Crystal & Space group & System & Method & Remark & Result \\
\hline
Fe5Rh & C2/m & (100) face, 17.2-Å-thick slab & MGGAC & - & net magnetization 2.56 μB/atom \\
AsS2 & C2 & - & rVV10 & - & mean atomic volume 23.7 Å³ per atom \\
orthorhombic-II HfO2 & - & point defect Ru_Hf, 1-in-8 replacement & r2SCAN & doubtful: differences from other cells or methods may come from unequal k-meshes, smearings or other settings & highest spin moment of any atom 1.289 μB \\
Hf2Ga2Al & Fdd2 & (100) face, 4.7-Å-thick slab & PBEsol & - & calculated energy gap 0.00 eV \\
MoP & I41md & - & PBEsol & - & E_f -0.72 eV/atom \\
ScRhAu2 & I-4m2 & Pd substituting for Au (site 2 of 2), 1 in 16 & PBEsol & - & N(E) within ~0.4 eV of E_F 0.530 states/eV per atom \\
CaFe2Si2 & I4/mmm & - & r2SCAN & - & N(E) within ~0.2 eV of E_F 0.433 states/eV per atom; spin polarization near E_F 41.46 %; highest spin moment of any atom 2.270 μB \\
Zr2RuZn & P4/mmm & (110) surface, 4.6 Å film & HSE06 & - & calculated energy gap 0.00 eV \\
WMoVSe6 & - & neutral Se vacancy (next to 1 V and 2 W) in a sheet, 27-atom cell & HSE06 & - & calculated widest band gap in the vicinity of the Fermi level 0.881 eV; calculated ε(lowest unoccupied) − ε(highest occupied) 0.881 eV; net spin magnetic moment per cell 3 μB; highest spin moment of any atom 1.688 μB \\
Mn5Ga6 & Immm & - & r2SCAN+rVV10 & - & net magnetization 1.46 μB/atom \\
Hf2ZrTiSe8 & P2/m & vanadium on the Hf site, 1-in-6 replacement & rVV10 & doubtful: the moment doesn't fit the electron count, so bands are partly filled on this k-mesh & N(E) within ~0.4 eV of E_F 0.269 states/eV per atom; spin polarization near E_F 36.21 %; net spin magnetic moment per cell 1.438 μB; highest spin moment of any atom 1.387 μB \\
Mn6Ge2P & P-62m & In substituting for Ge, 1 in 6 & r2SCAN & - & N(E) within ~0.4 eV of E_F 0.506 states/eV per atom; spin polarization near E_F -37.86 %; net spin magnetic moment per cell 51.22 μB; highest spin moment of any atom 3.284 μB \\
LaScTa2O8 & P2 & - & r2SCAN & - & E_f -3.49 eV/atom \\
Co4Zn & I4/m & (110) face, 11.8-Å-thick slab & LDA & - & N(E) within ~0.2 eV of E_F 1.353 states/eV per atom; spin polarization near E_F -70.46 %; highest spin moment of any atom 1.772 μB \\
MnFePdNi & Cm & point defect V_Pd⁰, 32-site supercell & PBEsol+DMFT & - & largest local d moment surviving at long times in the paramagnet 2.670 μB; instantaneous d-shell moment (maximum over sites) 3.131 μB \\
Hf6PdIn2 & P-62m & point defect V_Hf⁰ (13-fold site), pure-element reservoirs, 27-atom supercell & PET-OMAD-S (machine-learned potential) & - & defect formation energy 2.31 eV \\